Relaxed structures from a DFT study of these cases:
- an O vacancy with added H near the interface of nitrided SiO2 on the polar faces of 4H-SiC
- an O vacancy near the interface of nitrided SiO2 on the polar faces of 4H-SiC

They can include metastable forms and reference structures, such as a clean host or a free molecule. Learned potentials proposed many of the starting structures, and made any amorphous part.

A periodic cell (C83H4N13O61Si122, net moment 1 μB), relaxed in r2SCAN:
283
Lattice="11.0972 0 0 -0.4268 11.089 0 -0.4669 -0.38 26.8402" pbc="T T T"
C 8.008 0.743 0.491
C 6.264 6.478 0.542
C 2.011 2.058 0.716
C 3.273 7.279 0.698
C 0.249 7.943 0.703
C 10.133 2.949 0.752
C 1.2 5.05 0.848
N 8.389 8.748 0.759
N 5.349 9.527 0.819
N 4.961 1.395 0.887
N 7.076 3.589 0.934
N 2.442 10.247 0.94
N 10.548 10.965 0.871
N 4.157 4.279 0.977
N 9.238 5.787 0.952
Si 5.015 7.817 1.247
Si 9.73 1.142 1.266
Si 6.649 1.844 1.346
Si 7.976 6.968 1.286
Si 10.109 9.296 1.295
Si 6.906 10.211 1.308
Si 1.581 0.321 1.351
Si 3.733 2.589 1.357
Si 0.753 3.327 1.415
Si 8.759 4.098 1.399
Si 5.823 4.767 1.359
Si 2.923 5.51 1.422
Si -0.171 6.237 1.45
Si 2.009 8.556 1.353
Si 4.152 10.772 1.363
C 1.564 0.376 3.24
C 9.674 1.134 3.182
C 6.699 1.87 3.235
C 5.839 4.839 3.243
C 7.944 7.049 3.176
C 4.98 7.774 3.169
C 1.986 8.495 3.236
C 10.102 9.23 3.179
C 7.131 10.015 3.176
C 4.126 10.733 3.246
C 3.699 2.589 3.252
C 0.732 3.332 3.28
C 8.821 4.081 3.267
C 2.862 5.563 3.286
C -0.14 6.281 3.296
Si 6.264 0.147 3.832
Si 6.686 8.289 3.822
Si 8.826 10.488 3.823
Si 3.276 0.867 3.885
Si 0.287 1.603 3.87
Si 8.392 2.353 3.868
Si 5.417 3.099 3.873
Si 2.441 3.826 3.904
Si 10.531 4.554 3.903
Si 7.536 5.32 3.872
Si 4.571 6.064 3.877
Si 1.574 6.785 3.897
Si 9.658 7.526 3.856
Si 3.703 9.009 3.854
Si 0.713 9.738 3.859
C 6.685 8.279 5.739
C 8.825 10.483 5.731
C 6.264 0.139 5.757
C 3.278 0.873 5.779
C 0.288 1.607 5.764
C 8.402 2.35 5.765
C 5.419 3.099 5.768
C 2.434 3.834 5.787
C 10.535 4.567 5.784
C 7.544 5.327 5.764
C 4.567 6.063 5.771
C 1.571 6.789 5.786
C 9.665 7.534 5.753
C 3.702 9.002 5.763
C 0.711 9.734 5.757
Si 1.569 0.37 6.386
Si 9.678 1.111 6.379
Si 6.694 1.859 6.393
Si 3.717 2.602 6.398
Si 0.723 3.335 6.395
Si 8.819 4.085 6.384
Si 5.84 4.826 6.399
Si 2.864 5.563 6.401
Si -0.146 6.303 6.389
Si 7.962 7.048 6.393
Si 4.985 7.782 6.399
Si 1.996 8.512 6.407
Si 10.1 9.256 6.388
Si 7.114 10 6.38
Si 4.135 10.73 6.397
C 1.573 0.366 8.27
C 9.679 1.105 8.262
C 6.694 1.864 8.291
C 3.723 2.606 8.281
C 0.725 3.339 8.279
C 8.815 4.091 8.263
C 5.838 4.824 8.295
C 2.868 5.565 8.284
C -0.146 6.311 8.271
C 7.969 7.046 8.292
C 4.984 7.779 8.297
C 1.995 8.513 8.309
C 10.107 9.259 8.288
C 7.116 9.995 8.283
C 4.13 10.729 8.3
Si -0.128 -0.105 8.922
Si 7.974 0.63 8.919
Si 4.987 1.368 8.93
Si 2.024 2.081 8.879
Si 10.082 2.841 8.855
Si 7.12 3.594 8.923
Si 4.135 4.33 8.938
Si 1.153 5.099 8.88
Si 9.256 5.807 8.919
Si 6.262 6.548 8.933
Si 3.279 7.282 8.947
Si 0.281 8.024 8.939
Si 8.4 8.773 8.925
Si 5.41 9.497 8.935
Si 2.421 10.237 8.945
C 2.036 2.072 10.745
C 10.077 2.841 10.709
C 1.157 5.111 10.748
C -0.118 -0.095 10.833
C 7.978 0.637 10.822
C 4.983 1.369 10.831
C 7.128 3.601 10.823
C 9.263 5.805 10.827
C 6.267 6.548 10.835
C 8.405 8.783 10.825
C 5.404 9.488 10.841
C 4.138 4.332 10.855
C 3.271 7.274 10.86
C 0.271 8.021 10.854
C 2.415 10.231 10.864
Si 0.724 3.339 11.15
Si 9.7 1.147 11.429
Si 6.691 1.876 11.44
Si 8.856 4.068 11.433
Si 7.982 7.052 11.436
Si 1.582 0.397 11.5
Si 3.697 2.603 11.464
Si 5.857 4.826 11.479
Si 2.838 5.545 11.493
Si -0.13 6.281 11.487
Si 4.978 7.755 11.492
Si 1.976 8.498 11.49
Si 10.11 9.283 11.473
Si 7.11 10.004 11.451
Si 4.131 10.73 11.464
C 0.729 3.334 12.877
C 9.718 1.175 13.33
C 6.676 1.889 13.314
C 7.993 7.064 13.305
C 7.102 10.016 13.342
C 3.683 2.615 13.38
C 8.894 4.056 13.357
C 5.9 4.838 13.399
C 2.822 5.508 13.445
C 4.962 7.728 13.42
C 1.959 8.488 13.382
C 10.106 9.316 13.388
C 4.129 10.717 13.362
C 1.587 0.421 13.501
C -0.136 6.258 13.452
Si 0.351 1.842 13.9
Si 8.401 2.363 13.925
Si 2.206 3.739 13.898
Si -0.381 4.386 13.904
Si 7.659 5.338 13.932
Si 3.676 8.987 13.939
Si 8.799 10.558 13.942
Si 6.247 0.167 13.956
Si 3.33 0.894 14.025
Si 5.417 3.135 14.001
Si 9.669 7.59 13.97
Si 6.692 8.271 13.974
Si 4.553 5.97 14.072
Si 1.558 6.734 14.103
Si 0.71 9.748 14.079
C 0.723 3.302 15.199
H 6.705 8.265 15.456
O 8.391 2.194 15.568
O 7.956 5.463 15.55
O 3.479 8.946 15.566
O 8.556 10.738 15.581
N 6.298 0.421 15.707
O 3.643 0.983 15.654
O 4.584 5.699 15.722
N 9.499 7.787 15.688
N 5.377 3.119 15.769
N 0.728 9.436 15.832
N 1.623 6.8 15.893
Si 7.928 0.755 16.194
Si 5.061 1.483 16.322
H 0.706 3.276 16.288
Si 2.125 8.445 16.308
Si 8.996 6.323 16.447
O 10.368 5.449 16.72
Si -0.63 8.793 16.722
Si 5.04 4.512 16.761
Si 0.603 6.272 17.224
O 7.944 0.854 17.775
O 6.169 5.152 17.757
O 8.267 6.748 17.797
O 0.01 7.7 17.755
O 2.573 8.426 17.84
O 4.931 1.558 17.949
O 3.94 3.963 17.869
O 9.774 9.725 17.858
Si 6.926 6.324 18.578
O 1.115 5.672 18.673
O 5.994 7.646 18.713
Si 4.025 2.631 18.807
O 0.309 0.675 18.874
O 2.551 2.006 19.015
Si 7.637 0.382 19.276
O 6.06 10.321 19.329
Si 10.031 10.496 19.255
Si 2.475 8.859 19.377
O 2.098 10.431 19.396
Si 1.756 0.753 19.607
Si 5.555 8.819 19.742
O 9.023 -0.207 19.83
O 7.5 5.815 20.002
O 3.964 8.767 19.983
O 7.394 1.741 20.118
Si 0.721 6.375 20.124
O 1.438 7.855 20.133
O 4.613 2.892 20.293
O 10.186 6.213 20.371
O -0.357 9.827 20.594
O 8.988 3.842 20.894
Si 8.814 5.472 20.891
O 6.22 8.419 21.149
O 1.467 0.861 21.213
Si 7.952 2.666 21.337
O 1.378 5.663 21.438
Si 5.181 2.691 21.797
O 6.627 3.415 21.915
Si 0.261 10.666 21.866
O 5.463 1.124 22.137
O 7.752 10.202 22.227
O 8.424 5.916 22.405
O 8.63 1.71 22.457
Si 6.601 9.122 22.53
O 10.592 0.041 22.83
O 1.317 9.885 22.824
O 4.189 3.245 22.934
Si 9.018 0.238 23.014
Si 1.524 5.845 23.038
O 5.351 9.857 23.234
O 2.6 6.988 23.447
Si 5.317 0.285 23.514
O 7.09 7.97 23.507
O 2.063 4.486 23.697
O 0.106 6.197 23.734
Si 7.75 6.535 23.724
O 3.755 0.272 23.838
Si 3.378 3.736 24.241
Si 2.107 10.371 24.167
O 6.688 5.588 24.5
O 8.639 -0.01 24.585
O 6.18 0.922 24.747
O 8.895 6.859 24.803
Si 3.155 7.559 24.854
O 2.728 9.103 24.939
O 4.752 7.295 24.987
O 1.561 0.157 25.115
O 2.742 2.547 25.139
O 4.368 4.67 25.135
Si 10.295 6.129 25.068
O 0.023 2.246 25.182
O 8.333 2.401 25.27
O 9.977 4.548 25.372
Si 7.639 0.915 25.486
Si 5.42 5.877 25.471
Si 1.475 1.678 25.683
Si 9.779 2.971 25.771
O 2.532 6.726 26.111
O -0.127 7.165 26.142
H 0.795 4.67 26.598
H 7.933 8.369 26.57

A periodic cell (C83H4N13O61Si122, net moment 1 μB), relaxed in r2SCAN:
283
Lattice="11.0972 0 0 -0.4268 11.089 0 -0.4669 -0.38 26.8402" pbc="T T T"
C 7.969 0.709 0.52
C 6.229 6.446 0.503
C 2.01 2.057 0.709
C 3.3 7.3 0.707
C 0.245 7.955 0.676
C 10.124 2.948 0.753
C 1.206 5.055 0.84
N 8.375 8.821 0.793
N 5.357 9.591 0.817
N 4.978 1.383 0.907
N 7.075 3.587 0.924
N 9.181 5.829 0.914
N 2.42 10.252 0.927
N 10.53 10.977 0.866
N 4.151 4.271 0.969
Si 10.038 9.29 1.241
Si 7.059 9.969 1.237
Si 1.554 0.324 1.348
Si 9.709 1.126 1.276
Si 6.656 1.881 1.324
Si 5.81 4.781 1.341
Si 7.795 7.209 1.334
Si 5.085 7.854 1.276
Si 2.004 8.557 1.341
Si 4.11 10.76 1.335
Si 3.733 2.585 1.362
Si 0.753 3.329 1.412
Si 8.732 4.054 1.425
Si 2.937 5.524 1.418
Si -0.117 6.272 1.451
C 1.554 0.376 3.236
C 9.665 1.135 3.183
C 6.686 1.856 3.216
C 5.833 4.837 3.233
C 7.944 7.036 3.205
C 4.955 7.77 3.191
C 1.972 8.499 3.226
C 10.099 9.233 3.166
C 7.106 10.033 3.162
C 4.117 10.731 3.23
C 3.688 2.586 3.251
C 0.723 3.332 3.275
C 8.81 4.09 3.265
C 2.855 5.56 3.281
C -0.155 6.281 3.28
Si 6.666 8.293 3.792
Si 8.811 10.485 3.813
Si 6.253 0.137 3.856
Si 3.266 0.863 3.879
Si 0.278 1.601 3.866
Si 8.382 2.343 3.863
Si 5.405 3.096 3.863
Si 2.433 3.827 3.899
Si 10.525 4.555 3.899
Si 7.524 5.33 3.878
Si 4.559 6.066 3.879
Si 1.571 6.788 3.889
Si 9.647 7.534 3.852
Si 3.69 9.002 3.853
Si 0.694 9.735 3.852
C 6.676 8.279 5.732
C 8.816 10.479 5.726
C 6.254 0.136 5.761
C 3.268 0.87 5.774
C 0.278 1.606 5.76
C 8.391 2.35 5.757
C 5.412 3.096 5.76
C 2.424 3.832 5.782
C 10.525 4.568 5.777
C 7.532 5.322 5.766
C 4.559 6.057 5.771
C 1.561 6.788 5.777
C 9.659 7.534 5.75
C 3.69 9.004 5.762
C 0.702 9.734 5.753
Si 1.559 0.368 6.381
Si 9.668 1.107 6.371
Si 6.684 1.859 6.391
Si 3.708 2.599 6.391
Si 0.714 3.333 6.391
Si 8.808 4.085 6.381
Si 5.83 4.823 6.399
Si 2.855 5.561 6.396
Si -0.156 6.305 6.385
Si 7.951 7.05 6.386
Si 4.979 7.782 6.391
Si 1.986 8.513 6.402
Si 10.092 9.255 6.383
Si 7.107 9.991 6.376
Si 4.121 10.727 6.397
C 1.564 0.364 8.265
C 9.669 1.104 8.255
C 6.686 1.862 8.287
C 3.715 2.603 8.275
C 0.716 3.337 8.274
C 8.806 4.089 8.259
C 5.829 4.821 8.293
C 2.858 5.563 8.279
C -0.155 6.309 8.267
C 7.961 7.043 8.288
C 4.974 7.776 8.292
C 1.986 8.51 8.305
C 10.098 9.257 8.284
C 7.107 9.993 8.28
C 4.12 10.727 8.298
Si -0.137 -0.107 8.917
Si 7.965 0.627 8.915
Si 4.978 1.366 8.926
Si 2.016 2.079 8.874
Si 10.073 2.838 8.851
Si 7.111 3.592 8.92
Si 4.125 4.327 8.934
Si 1.144 5.097 8.876
Si 9.247 5.805 8.915
Si 6.253 6.547 8.928
Si 3.27 7.279 8.942
Si 0.272 8.022 8.935
Si 8.391 8.771 8.921
Si 5.402 9.494 8.931
Si 2.411 10.235 8.941
C 2.028 2.069 10.74
C 10.069 2.837 10.704
C 1.148 5.108 10.743
C -0.127 -0.098 10.828
C 7.969 0.634 10.818
C 4.975 1.367 10.826
C 7.12 3.598 10.82
C 9.254 5.802 10.823
C 6.258 6.545 10.83
C 0.262 8.018 10.85
C 8.396 8.779 10.821
C 5.396 9.485 10.838
C 4.13 4.329 10.85
C 3.263 7.271 10.856
C 2.406 10.229 10.859
Si 0.715 3.336 11.146
Si 9.691 1.144 11.425
Si 6.682 1.873 11.436
Si 8.848 4.065 11.429
Si 7.973 7.049 11.431
Si 7.102 10 11.446
Si 1.573 0.395 11.495
Si 3.688 2.6 11.459
Si 5.849 4.823 11.474
Si 2.829 5.542 11.489
Si -0.138 6.278 11.483
Si 4.969 7.752 11.488
Si 1.967 8.495 11.485
Si 10.101 9.28 11.467
Si 4.123 10.727 11.459
C 0.721 3.33 12.872
C 9.71 1.172 13.326
C 6.668 1.886 13.31
C 7.984 7.061 13.3
C 7.094 10.012 13.338
C 3.675 2.612 13.376
C 8.886 4.052 13.354
C 5.891 4.834 13.396
C 2.814 5.505 13.44
C -0.143 6.255 13.447
C 4.953 7.724 13.416
C 1.952 8.485 13.376
C 10.098 9.312 13.382
C 4.121 10.714 13.357
C 1.579 0.418 13.496
Si 0.343 1.839 13.895
Si 8.393 2.359 13.922
Si 2.198 3.736 13.893
Si -0.389 4.383 13.899
Si 7.651 5.334 13.927
Si 3.668 8.984 13.933
Si 8.791 10.554 13.937
Si 6.24 0.163 13.951
Si 3.322 0.891 14.019
Si 5.409 3.131 13.997
Si 9.661 7.587 13.963
Si 6.684 8.267 13.97
Si 4.545 5.965 14.07
Si 1.551 6.732 14.096
Si 0.702 9.745 14.073
C 0.716 3.298 15.194
O 7.947 5.459 15.545
H 6.699 8.262 15.451
O 3.635 0.978 15.648
O 8.382 2.189 15.565
O 3.472 8.945 15.56
O 8.549 10.733 15.576
N 6.291 0.415 15.701
O 4.576 5.692 15.72
N 9.491 7.782 15.682
N 5.369 3.112 15.765
N 0.72 9.433 15.826
N 1.618 6.799 15.884
Si 7.92 0.75 16.191
Si 5.052 1.476 16.316
H 0.698 3.272 16.283
Si 2.117 8.444 16.301
Si 8.989 6.318 16.44
O 10.362 5.444 16.707
Si -0.638 8.788 16.715
Si 5.034 4.504 16.759
Si 0.597 6.268 17.21
O 0.003 7.694 17.747
O 7.938 0.845 17.772
O 6.165 5.144 17.753
O 8.264 6.741 17.793
O 2.564 8.432 17.833
O 4.92 1.545 17.942
O 3.937 3.954 17.869
O 9.767 9.717 17.852
Si 6.924 6.314 18.574
O 1.113 5.665 18.654
O 5.992 7.636 18.711
Si 4.021 2.619 18.804
O 0.307 0.663 18.869
O 2.545 2.002 19.021
Si 10.027 10.485 19.25
Si 7.634 0.37 19.273
O 6.055 10.311 19.323
Si 2.472 8.855 19.373
O 2.099 10.428 19.407
Si 1.749 0.747 19.611
Si 5.552 8.81 19.739
O 9.019 -0.221 19.827
O 7.503 5.803 19.995
O 3.961 8.754 19.977
O 7.399 1.728 20.118
Si 0.724 6.365 20.106
O 1.433 7.848 20.123
O 4.623 2.87 20.285
O 10.193 6.198 20.369
O -0.363 9.813 20.588
O 8.992 3.829 20.885
Si 8.817 5.459 20.884
O 6.218 8.411 21.145
O 1.448 0.854 21.215
Si 7.96 2.653 21.336
O 1.405 5.647 21.405
Si 5.192 2.659 21.787
O 6.631 3.395 21.915
Si 0.249 10.652 21.863
O 5.477 1.093 22.127
O 7.727 10.211 22.229
O 8.425 5.897 22.399
O 8.643 1.706 22.46
Si 6.595 9.109 22.53
O 10.581 0.013 22.834
O 1.31 9.871 22.816
O 4.193 3.2 22.922
Si 9.009 0.23 23.022
Si 1.553 5.819 23.003
O 5.337 9.828 23.238
O 2.603 6.97 23.44
Si 5.312 0.261 23.506
O 7.109 7.957 23.49
O 2.073 4.454 23.657
O 0.123 6.148 23.691
Si 7.758 6.524 23.72
O 3.747 0.261 23.82
Si 3.385 3.711 24.219
Si 2.102 10.359 24.156
O 6.707 5.575 24.511
O 8.636 -0.017 24.594
O 6.168 0.901 24.743
O 8.921 6.821 24.786
Si 3.168 7.549 24.843
O 4.765 7.285 24.945
O 2.723 9.09 24.926
Si 10.333 6.125 25.025
O 1.557 0.15 25.105
O 2.742 2.536 25.132
O 4.366 4.659 25.097
O 0.024 2.25 25.176
O 8.323 2.375 25.285
O 9.947 4.552 25.411
Si 7.619 0.88 25.5
Si 5.414 5.866 25.457
Si 1.476 1.67 25.676
Si 9.772 2.945 25.77
O 2.569 6.722 26.114
O -0.098 7.136 26.12
H 0.806 4.676 26.592
H 8.698 5.414 26.731

A periodic cell (C83H4N13O61Si122, net moment 1 μB), relaxed in r2SCAN:
283
Lattice="11.0972 0 0 -0.4268 11.089 0 -0.4669 -0.38 26.8402" pbc="T T T"
C 7.974 0.69 0.521
C 6.249 6.459 0.508
C 2.013 2.056 0.709
C 3.296 7.301 0.706
C 0.238 7.955 0.689
C 10.136 2.955 0.76
C 1.189 5.064 0.844
N 8.378 8.787 0.8
N 5.357 9.585 0.814
N 4.978 1.378 0.902
N 7.073 3.606 0.855
N 2.414 10.249 0.928
N 10.525 10.979 0.869
N 4.136 4.281 0.969
N 9.226 5.838 0.959
Si 10.037 9.284 1.244
Si 7.066 9.928 1.245
Si 9.716 1.132 1.287
Si 6.646 1.802 1.343
Si 7.93 7.098 1.28
Si 5.082 7.854 1.274
Si 1.991 8.551 1.345
Si 4.101 10.745 1.331
Si 1.55 0.322 1.35
Si 3.728 2.587 1.364
Si 0.764 3.336 1.413
Si 8.869 4.175 1.436
Si 5.75 4.851 1.362
Si 2.908 5.535 1.419
Si -0.176 6.267 1.445
C 1.556 0.376 3.237
C 9.668 1.134 3.187
C 6.695 1.868 3.204
C 3.692 2.586 3.249
C 5.846 4.83 3.226
C 7.94 7.042 3.192
C 4.96 7.769 3.188
C 1.975 8.5 3.229
C 10.101 9.234 3.17
C 7.109 10.028 3.162
C 4.121 10.73 3.225
C 0.727 3.333 3.277
C 8.806 4.082 3.269
C 2.856 5.56 3.282
C -0.141 6.286 3.293
Si 6.672 8.288 3.788
Si 8.815 10.482 3.815
Si 6.258 0.131 3.851
Si 3.268 0.86 3.878
Si 0.283 1.602 3.868
Si 8.394 2.344 3.862
Si 5.405 3.093 3.862
Si 2.433 3.828 3.899
Si 10.534 4.565 3.904
Si 7.537 5.339 3.877
Si 4.558 6.07 3.875
Si 1.571 6.79 3.894
Si 9.651 7.529 3.853
Si 3.692 8.998 3.852
Si 0.696 9.733 3.854
C 6.68 8.276 5.731
C 8.82 10.477 5.727
C 6.258 0.137 5.754
C 3.272 0.869 5.772
C 0.282 1.605 5.76
C 8.395 2.348 5.756
C 5.417 3.094 5.755
C 2.429 3.83 5.782
C 10.528 4.565 5.78
C 7.536 5.321 5.765
C 4.566 6.053 5.767
C 1.568 6.787 5.783
C 9.662 7.533 5.753
C 3.696 9.002 5.761
C 0.706 9.732 5.755
Si 1.563 0.365 6.381
Si 9.672 1.105 6.372
Si 6.689 1.857 6.39
Si 3.711 2.597 6.39
Si 0.717 3.331 6.391
Si 8.812 4.083 6.381
Si 5.836 4.821 6.398
Si 2.86 5.56 6.396
Si -0.151 6.305 6.386
Si 7.956 7.05 6.386
Si 4.984 7.78 6.389
Si 1.991 8.511 6.404
Si 10.096 9.252 6.384
Si 7.111 9.989 6.374
Si 4.125 10.726 6.395
C 1.568 0.363 8.265
C 9.673 1.102 8.255
C 6.689 1.861 8.285
C 3.719 2.602 8.274
C 0.72 3.336 8.274
C 8.81 4.087 8.258
C 5.833 4.819 8.292
C 2.863 5.561 8.279
C -0.151 6.308 8.268
C 7.964 7.042 8.289
C 4.978 7.774 8.29
C 1.99 8.51 8.306
C 10.101 9.256 8.286
C 7.11 9.991 8.278
C 4.125 10.726 8.296
Si -0.133 -0.109 8.917
Si 7.969 0.626 8.914
Si 4.982 1.364 8.925
Si 2.02 2.078 8.874
Si 10.077 2.837 8.851
Si 7.115 3.591 8.919
Si 4.129 4.326 8.934
Si 1.148 5.096 8.876
Si 9.251 5.804 8.915
Si 6.257 6.545 8.928
Si 3.274 7.278 8.942
Si 0.276 8.021 8.935
Si 8.395 8.77 8.921
Si 5.405 9.492 8.929
Si 2.415 10.233 8.942
C 2.032 2.068 10.739
C 10.072 2.836 10.703
C 1.152 5.107 10.743
C -0.123 -0.098 10.828
C 7.973 0.633 10.817
C 4.979 1.365 10.826
C 7.124 3.596 10.819
C 4.133 4.328 10.85
C 9.258 5.801 10.822
C 6.262 6.544 10.829
C 0.266 8.017 10.85
C 8.4 8.779 10.821
C 5.4 9.483 10.836
C 3.266 7.27 10.855
C 2.41 10.228 10.859
Si 0.719 3.334 11.145
Si 9.695 1.143 11.424
Si 6.686 1.872 11.435
Si 8.851 4.064 11.429
Si 7.977 7.048 11.43
Si 7.105 9.999 11.446
Si 1.577 0.394 11.495
Si 3.692 2.599 11.459
Si 5.852 4.822 11.473
Si 2.833 5.541 11.488
Si -0.135 6.277 11.482
Si 4.973 7.751 11.487
Si 1.971 8.493 11.485
Si 10.104 9.279 11.467
Si 4.127 10.725 11.459
C 0.724 3.329 12.871
C 9.713 1.171 13.325
C 6.671 1.885 13.31
C 7.987 7.06 13.3
C 7.098 10.011 13.338
C 3.678 2.61 13.375
C 8.889 4.051 13.352
C 5.894 4.833 13.394
C 2.816 5.503 13.439
C -0.141 6.253 13.446
C 4.957 7.723 13.415
C 1.955 8.483 13.376
C 10.101 9.311 13.383
C 4.125 10.712 13.357
C 1.582 0.416 13.496
Si 0.346 1.838 13.895
Si 8.396 2.359 13.921
Si 2.2 3.735 13.892
Si -0.387 4.382 13.898
Si 7.654 5.333 13.927
Si 3.671 8.982 13.934
Si 8.794 10.553 13.937
Si 6.243 0.162 13.952
Si 3.325 0.889 14.019
Si 5.412 3.13 13.996
Si 9.664 7.586 13.963
Si 6.687 8.266 13.969
Si 4.547 5.964 14.067
Si 1.553 6.729 14.097
Si 0.706 9.744 14.074
C 0.719 3.297 15.194
O 7.949 5.459 15.544
H 6.701 8.261 15.451
O 3.639 0.976 15.648
O 8.386 2.191 15.563
O 3.475 8.94 15.561
O 8.552 10.735 15.576
N 6.296 0.416 15.703
O 4.576 5.692 15.717
N 9.494 7.782 15.681
N 5.371 3.112 15.763
N 0.725 9.43 15.827
N 1.616 6.793 15.885
Si 7.925 0.752 16.191
Si 5.056 1.476 16.316
H 0.7 3.272 16.283
Si 2.12 8.437 16.302
Si 8.988 6.32 16.441
O 10.358 5.445 16.715
Si -0.635 8.788 16.715
Si 5.033 4.504 16.755
Si 0.595 6.267 17.217
O 6.163 5.144 17.749
O 0.005 7.695 17.749
O 7.947 0.854 17.772
O 8.255 6.75 17.788
O 2.571 8.412 17.833
O 9.769 9.72 17.849
O 4.924 1.549 17.942
O 3.934 3.955 17.866
Si 6.915 6.319 18.569
O 1.105 5.666 18.665
O 5.975 7.637 18.701
Si 4.017 2.62 18.8
O 0.291 0.673 18.874
O 2.54 1.998 19.003
Si 10.021 10.485 19.249
Si 7.63 0.371 19.269
O 6.045 10.318 19.303
Si 2.465 8.851 19.368
O 2.082 10.422 19.375
Si 1.744 0.746 19.596
Si 5.544 8.817 19.725
O 9.008 -0.234 19.827
O 7.49 5.808 19.99
O 3.954 8.768 19.979
O 7.394 1.722 20.123
Si 0.709 6.369 20.115
O 1.429 7.848 20.125
O 4.606 2.869 20.288
O 10.175 6.205 20.363
O -0.363 9.816 20.585
O 8.979 3.831 20.88
Si 8.803 5.462 20.882
O 6.226 8.427 21.124
O 1.466 0.849 21.204
Si 7.949 2.657 21.336
O 1.368 5.657 21.428
Si 5.176 2.667 21.79
O 6.619 3.399 21.912
Si 0.256 10.656 21.855
O 5.467 1.103 22.136
O 7.725 10.213 22.246
O 8.406 5.892 22.396
O 8.628 1.715 22.472
Si 6.588 9.108 22.521
O 10.585 0.035 22.814
O 1.31 9.876 22.817
O 4.181 3.212 22.928
Si 9.016 0.238 23.017
Si 1.511 5.833 23.028
O 5.323 9.827 23.22
O 2.577 6.981 23.445
Si 5.305 0.257 23.506
O 7.073 7.946 23.478
O 2.059 4.471 23.67
O 0.095 6.16 23.731
Si 7.744 6.522 23.719
O 3.744 0.266 23.834
Si 3.367 3.722 24.223
Si 2.096 10.363 24.161
O 6.684 5.569 24.5
O 8.671 -0.005 24.598
O 6.176 0.877 24.749
O 8.896 6.844 24.777
Si 3.147 7.554 24.846
O 4.745 7.288 24.948
O 2.718 9.097 24.934
O 1.548 0.15 25.107
O 2.721 2.542 25.13
O 4.366 4.649 25.114
Si 10.28 6.115 25.064
O -0.01 2.218 25.183
O 8.274 2.379 25.341
O 9.944 4.526 25.367
Si 7.629 0.846 25.503
Si 5.405 5.878 25.455
Si 1.457 1.669 25.675
Si 9.759 2.958 25.777
O 2.554 6.725 26.117
O -0.121 7.136 26.136
H 0.784 4.683 26.594
H 6.667 3.258 26.669
